Simulation summary

Compound  Symmetry  System  Method  Result
CoNiAsSb  P3m1  -  SevenNet-l3i5 (machine-learned potential)  compression modulus 127 GPa
Li$_{2}$Zn$_{2}$PAs (11-20) surface  R3m  film thickness 6.2 Å  GGA-PBE  valence band maximum below the vacuum level 4.21 eV
perovskite BaZrS3  Pnma  (100) surface, 7.1 Å film  HSE06@PBE  CBM depth below vacuum 3.89 eV
Bi$_{4}$InSbTe$_{9}$  Cm  -  MACE-MPA-0+D3(BJ) (machine-learned potential)  frequency of the lowest Γ-point optical mode (negative values denote imaginary frequencies) 37.11 cm^-1